Computed values

When H2O adsorbed on a full inhibitor layer of (diethylamino)trimethylsilane (bound by SiMe3(NEt2) + H* → SiC3H9* + C4H11N; 2.5 per nm²) on amorphous HfO2 with 6.7 OH per nm² (1.19 nm² cell) is calculated with r2SCAN+rVV10 (remark: this method missed its lab check on layers' densities and losses; one patch of a glass that a learned potential made), the ΔE_ads for the molecularly adsorbed state (negative = stable) is -0.81 eV. We ran optB88-vdW//r2SCAN+rVV10 on tetrakis(ethylmethylamido)hafnium adsorbed on a full inhibitor layer of acetylacetone (enol) (bound by Hacac → C5H7O2* + ½ H2; 2.5 per nm²) on pristine Ru(0001) (supercell area of 1.57 nm²) (remark: not checked against measurements) and found that its ΔE_ads for the molecularly adsorbed state (negative = stable) is -1.42 eV.